Simulation summary

[r²SCAN+rVV10] In2AlGaO6 (Cm) (remark: doubtful: it includes the strain energy of another functional's geometry): mixing energy relative to InAlO₃ and InGaO₃ in the C2/m structure = 4.79 meV/atom